rSCAN gives InAlCu2V2 in No. 99 (superlattice, 1/1 stacking) a calculated VBM–CBM gap of 0.0 eV.
rVV10 gives PtNiO4 in No. 164 (superlattice, 2/2 stacking) a cell volume per atom of 11 Å^3/atom.